DFT results

| Formula | Symmetry | Case | Functional | Remark | ⁹¹Zr Fermi contact term A_iso [MHz] |
|---|---|---|---|---|---|
| monoclinic zirconium(IV) oxide | P21/c | La-Ta pair (La_Zr–Ta_Zr), charge -1, spin 1/2, about C1 symmetry, nucleus: Zr with 7 O at 2.02 to 2.29 Å, 3.96 Å from the atom with the most spin | r2SCAN on HSE06 geometries | hardly checked against measurements for such a metal; the isotropic part is numerically unsure by about 3 MHz; the isotropic part lacks core polarization; in a test radical the isotropic part was over 25% off the all-electron value | 5.52 |